First-principles data

1. rhombohedral InSe, Mo_i: r2SCAN+rVV10 with HSE06 band edges (remark: a lower state may be missing; less sure for a partly filled d or f shell) double donor level (+2/+1) above Ev 0.68 eV, double donor level (+2/+1) below Ec 0.47 eV
2. α-GeTe, Ga_Ge: r2SCAN+rVV10 with HSE06 band edges + a hydrogenic model with r2SCAN's band mass (remark: spin-orbit coupling matters here, and is left out; this method missed its lab check) acceptor level (0/−1) above Ev 0.00 eV, acceptor level (0/−1) below Ec 0.72 eV
3. ordered Hf0.5Zr0.5O2 in P2_1, no. 4, W_Zr, an ordered alloy: G₀W₀@r2SCAN + r2SCAN relaxation energies (remark: spin-orbit coupling matters here, and is left out; less sure for a partly filled d or f shell; the host's gap may be too narrow; not converged with the cell's size; not checked against measurements) double donor level (+2/+1) above Ev 3.06 eV
4. Mn on W's site beside an adatom of H in free-standing monolayer 2H-WSe2: HSE (remark: the same atoms are lower as another defect; such values missed their lab check) double acceptor level (−1/−2) above Ev 2.38 eV, double acceptor level (−1/−2) below Ec -0.30 eV, ε(-1/-2) vs. vacuum -3.10 eV
5. anosovite-type Ta3N5, Cu_i: G₀W₀@r2SCAN + r2SCAN relaxation energies (remark: a lower state may be missing; less sure for a partly filled d or f shell; not converged with the cell's size; not checked against measurements) triple donor level (+3/+2) above Ev 0.14 eV, double donor level (+2/+1) above Ev 0.32 eV
6. Ge_S point defect in suspended monolayer 1T-SnS2: HSE (remark: the same atoms are lower as another defect; one charge is never the lowest in HSE06 (negative U); such values missed their lab check) double donor level (+2/+1) above Ev 1.21 eV, double donor level (+2/+1) below Ec 1.32 eV, ε(+2/+1) vs. vacuum -6.24 eV, donor level (+1/0) above Ev 0.97 eV, donor level (+1/0) below Ec 1.55 eV, ε(+1/0) vs. vacuum -6.47 eV
7. wurtzite AlN, Li_Al–Ti_Al, in its lowest form at each charge: HSE (remark: not checked against measurements) double acceptor level (−1/−2) above Ev 4.55 eV, dε(-1/-2)/dP, referenced to the VBM 18 meV/GPa, d(EC − ET)/dp, -1/-2 level 25 meV/GPa
8. Al7BN8 in Cm, Y on Al's site, an ordered alloy, on the 4b site with 4 N neighbours at a mean 1.90 Å: G₀W₀@r2SCAN + r2SCAN relaxation energies (remark: less sure for a partly filled d or f shell; the host's gap may be too narrow; not converged with the cell's size; not checked against measurements) triple donor level (+3/+2) above Ev 0.50 eV
9. cubic Y2O3 in Ia-3, no. 206, Zr_Y, in its lowest form at each charge: HSE (remark: its two charges lie on unlike sites or axes; not checked against measurements) donor level (+1/0) above Ev 5.14 eV, dε(+1/0)/dP, referenced to the VBM 15 meV/GPa, d(EC − ET)/dp, +1/0 level 14 meV/GPa
10. zincblende CdS, Cr_Cd: HSE (remark: less sure for a partly filled d or f shell; this method missed its lab check) donor level (+1/0) above Ev 0.86 eV, donor level (+1/0) below Ec 1.25 eV; vs measured: CdS (P63mc): defect level above the valence band 1.47 eV (for Cr, donor (0/+), substitutional on cation site)
11. alpha-quartz SiO2 in P3_221, no. 154, Fe_Si, net spin 4 μB at charge 0 and 5 μB at charge -1, in a metastable form at charge -1: HSE acceptor level (0/−1) above Ev 2.33 eV, acceptor level (0/−1) below Ec 5.49 eV
12. monoclinic HfO2 in P2_1/c, no. 14, Re_Hf, net spin 0 μB at charge +3 and 1 μB at charge +2: DD-r2SCAN triple donor level (+3/+2) above Ev 1.50 eV, triple donor level (+3/+2) below Ec 5.08 eV
13. interstitial Zn in organosilicate glass (SiCOH) with CH2 making up a quarter of the inter-silicon bridges, mean over cells' lowest sites: r2SCAN+rVV10 on r2SCAN geometries (remark: not checked against measurements; the glass is a bond-switching model) transition level (+2/0) above Ev 1.37 eV
14. diamond (C), Pd_i: G₀W₀@r2SCAN + r2SCAN relaxation energies (remark: a lower state may be missing; not converged with the cell's size; less sure for a partly filled d or f shell; the host's gap may be too narrow; not checked against measurements) donor level (+1/0) above Ev 1.74 eV, acceptor level (0/−1) above Ev 3.50 eV
15. c-Si, Sb_Si–Cl_i, net spin 1 μB at charge +1 and 0 μB at charge 0, in a metastable form at charge 0: HSE (remark: one charge is never the lowest (negative U); the pair isn't bound at some charges) donor level (+1/0) above Ev 0.77 eV, donor level (+1/0) below Ec 0.37 eV
16. YAl3N4 in Cm, no. 8, B_N, an ordered alloy, on the 2a site with 2 Al + 2 Y neighbours at a mean 1.99 Å: r2SCAN with HSE06 band edges (remark: an unsure finite-size correction; the host's gap may be too narrow) transition level (+5/+4) above Ev 0.69 eV, transition level (+5/+4) below Ec 3.02 eV, transition level (+4/+2) above Ev 0.85 eV, transition level (+4/+2) below Ec 2.86 eV
17. interstitial S inside the layer of free-standing monolayer GaS: r2SCAN+rVV10 (remark: one charge is never the lowest in HSE06 (negative U); such values missed their lab check) double donor level (+2/+1) above Ev -0.56 eV, double donor level (+2/+1) below Ec 3.36 eV, ε(+2/+1) vs. vacuum -7.05 eV, donor level (+1/0) above Ev -0.25 eV, donor level (+1/0) below Ec 3.06 eV, ε(+1/0) vs. vacuum -6.75 eV
18. alpha-Al2O3 in R-3c, Sn on Al's site, in its lowest form at each charge: r²SCAN (remark: not checked against measurements) transition level (+1/−1) above Ev 5.05 eV, dε(+1/-1)/dP, referenced to the VBM 24 meV/GPa, d(EC − ET)/dp, +1/-1 level 25 meV/GPa
19. A-La2O3, P_O, on the 2d site with 4 La + 3 O neighbours at a mean 2.60 Å: DD-RSH-CAM (remark: r2SCAN misplaces the host's 4f levels; an unsure finite-size correction; the host's gap may be too wide; this method missed its lab check) transition level (+5/−1) above Ev 3.69 eV, transition level (+5/−1) below Ec 2.59 eV
20. Ir on Pt's site beside a vacancy of Se in free-standing monolayer 1T-PtSe2: r2SCAN+rVV10 (remark: such values missed their lab check) donor level (+1/0) above Ev 0.02 eV, donor level (+1/0) below Ec 1.56 eV, ε(+1/0) vs. vacuum -5.93 eV, acceptor level (0/−1) above Ev 0.95 eV, acceptor level (0/−1) below Ec 0.62 eV, ε(0/-1) vs. vacuum -5.00 eV
21. sinoite (Si2N2O), V_Si, net spin 0 μB at charge 0 and 1 μB at charge -1, in a metastable form at charge 0: r²SCAN (remark: a lower electronic state was found; one charge is never the lowest (negative U); this method missed its lab check) acceptor level (0/−1) above Ev 0.51 eV, acceptor level (0/−1) below Ec 5.12 eV
22. Cl_S point defect in suspended monolayer 1T-ZrS2: dielectric-dependent range-separated hybrid r2SCAN (remark: a shallow level, mostly set by the cell's size; depends on the cell's size; such values missed their lab check) donor level (+1/0) above Ev 2.21 eV, donor level (+1/0) below Ec 0.65 eV, ε(+1/0) vs. vacuum -5.30 eV
23. zincblende Ge0.5Si0.5, Y_Si: HSE (remark: not converged with the cell's size; a charge may not be stable; not checked against measurements) donor level (+1/0) above Ev 0.25 eV, donor level (+1/0) below Ec 0.84 eV, acceptor level (0/−1) above Ev 0.35 eV, acceptor level (0/−1) below Ec 0.75 eV
24. oxygen adatom on a free-standing trigonal-prismatic (2H) MoTe2 monolayer: dielectric-dependent range-separated hybrid r2SCAN (remark: the defect holds the carrier little better than the perfect sheet does; the same atoms are lower as another defect; a charge is only barely stable; such values missed their lab check) acceptor level (0/−1) above Ev 1.74 eV, acceptor level (0/−1) below Ec 0.17 eV, ε(0/-1) vs. vacuum -3.66 eV
25. CaF2 in Fm-3m, interstitial N: r2SCAN with HSE06 band edges (remark: a lower state may be missing; the host's gap may be too narrow) donor level (+1/0) above Ev 3.81 eV, donor level (+1/0) below Ec 5.64 eV, acceptor level (0/−1) above Ev 4.78 eV, acceptor level (0/−1) below Ec 4.66 eV, double acceptor level (−1/−2) above Ev 6.14 eV, double acceptor level (−1/−2) below Ec 3.30 eV
26. h-BN in P63/mmc, Cl on N's site: r2SCAN+rVV10 with HSE06 band edges (remark: the host's gap may be too narrow) transition level (0/−2) above Ev 4.94 eV, transition level (0/−2) below Ec 0.58 eV
27. ZrO2 in P4_2/nmc, no. 137, P_O: G₀W₀@r2SCAN + r2SCAN relaxation energies (remark: the host's gap may be too narrow; not converged with the cell's size; not checked against measurements) transition level (+1/−1) above Ev 3.78 eV
28. rhombohedral MoS2, Ti_Mo: HSE (remark: less sure for a partly filled d or f shell; this method missed its lab check) double acceptor level (−1/−2) above Ev 0.59 eV, double acceptor level (−1/−2) below Ec 0.75 eV
29. 4H-SiC in P63mc, Au on Si's site, on the 2b site with 4 C neighbours at a mean 1.89 Å: DD-RSH-CAM (remark: spin-orbit coupling matters here, and is left out; less sure for a partly filled d or f shell) triple acceptor level (−2/−3) above Ev 2.77 eV, triple acceptor level (−2/−3) below Ec 0.57 eV
30. rutile GeO2 in P42/mnm, Na on Ge's site: DD-RSH-CAM (remark: the host's gap may be too wide) double acceptor level (−1/−2) above Ev 2.41 eV, double acceptor level (−1/−2) below Ec 2.83 eV, triple acceptor level (−2/−3) above Ev 2.67 eV, triple acceptor level (−2/−3) below Ec 2.57 eV
31. ferroelectric LiNbO3 in R3c, no. 161, P_Li: r2SCAN with HSE06 band edges (remark: the host's gap is unsure) transition level (+4/+2) above Ev 3.82 eV, transition level (+4/+2) below Ec 1.21 eV
32. V_Sn in free-standing monolayer 1T-SnSe2: r2SCAN+rVV10 + spin-orbit coupling (remark: the same atoms are lower as another defect; such values missed their lab check) double donor level (+2/+1) above Ev 0.22 eV, double donor level (+2/+1) below Ec 0.85 eV, ε(+2/+1) vs. vacuum -6.07 eV, donor level (+1/0) above Ev 0.10 eV, donor level (+1/0) below Ec 0.98 eV, ε(+1/0) vs. vacuum -6.20 eV